Computed values

Q: What does LDA give for monoclinic WNb2VO8 [#6]?
A: The D(E) averaged from about 0.4 eV below to about 0.4 eV above EF is 0.487 states/eV per atom, the degree of spin polarisation around EF is 18.49 % and the max. atomic spin moment ms is 1.398 μ_B.

Task: estimate the PBE result for BiAl3O6 [R3].
Answer: mass density 6.219 g/cm³, average nearest-neighbor distance 1.938 Å, a 5.133 Å, length of lattice vector c 13.55 Å and average nearest-neighbor distance at the 6-coordinate Bi site 2.394 Å